Computed values

Calculations on orthorhombic ordered Mg$_{0.25}$Zn$_{0.75}$S$_{0.5}$Se$_{0.5}$ [Pmm2] (at the lattice parameters of CdZn$_3$S$_2$Se$_2$) with rev-vdW-DF2 yield a theoretical min. direct gap of 1.539 eV. With v2-sregTM, we obtain for orthorhombic ordered Ga$_{0.5}$In$_{0.5}$Sb$_{0.5}$As$_{0.5}$ [Pmm2] a reflectivity R(λ = 589 nm) of 39.95 %, an index of refraction at 589 nm of 3.922, an extinction coefficient k at 589 nm of 1.379, an index of refraction at 193 nm of 0.837 and an extinction coefficient k at 193 nm of 2.239. Calculations on orthorhombic Mn$_6$Cu$_2$In [Immm] with GGA-PBEsol (remark: not the ground state; doubtful) yield a DOS within ~0.2 eV of E$_F$ of 0.790 states/eV per atom, an arithmetic mean of the Voigt and Reuss shear moduli of 97.19 GPa, a Young's modulus (Voigt–Reuss–Hill average) of 253.2 GPa, a ν (Hill average) of 0.302, a longitudinal wave speed c$_L$ in a polycrystal of 6.159 km s⁻¹ and a transverse elastic wave velocity in the polycrystal of 3.278 km s⁻¹. Calculations on Mg4Hf4Cu3AgIn4 [P-43m] with PET-MAD-S 1.6 (machine-learned potential) yield a lowest Γ-point phonon frequency excluding acoustic modes (imaginary reported as negative) of 45.89 cm⁻¹. Calculations on rhombohedral ordered In$_{0.5}$Ga$_{0.5}$As$_{0.25}$Sb$_{0.75}$ [R-3m] ([0001] axis strained uniaxially by -1.5%) with r²SCAN-L yield an energy relative to the unstrained structure of 1.435 meV per atom and a uniaxial normal stress (compression negative) of -0.601 GPa. With r²SCAN, we obtain for Y2BiO2 [I4/mmm] a DOS within ~0.2 eV of E$_F$ of 0.118 states/eV per atom. Calculations on tetragonal Hf$_5$Mn$_4$Cu [P4/mmm] ([110] axis strained uniaxially by -1.2%) with r²SCAN yield a magnetization M of 0.22 Bohr magnetons per atom. With GGA-PBEsol, we obtain for monoclinic LaMoN$_3$ [P2$_1$/m] a volume per atom of 16.5 Å3/atom.